ScHfIr2 (space group I4/mmm), (100) surface plane, film thickness 8.8 Å by BEEF-vdW (remark: doubtful) → near-Fermi-level density of states (DOS, window half-width ≈ 0.2 eV) 0.616 states/eV per atom
Ba2Pt6GaAs (space group R-3m), (11-20) surface plane, film thickness 10.0 Å by r2SCAN → near-Fermi-level density of states (DOS, window half-width ≈ 0.2 eV) 0.455 states/eV per atom
ZrZn2Sb (space group I-4m2), (100) surface plane, film thickness 4.0 Å by r2SCAN → near-Fermi-level density of states (DOS, window half-width ≈ 0.2 eV) 0.547 states/eV per atom
uranium trisilicide (USi3) (space group Pm-3m) by LDA+SOC → near-Fermi-level density of states (DOS, window half-width ≈ 0.2 eV) 0.920 states/eV per atom, average band velocity magnitude at E_F 3.533 10⁵ m/s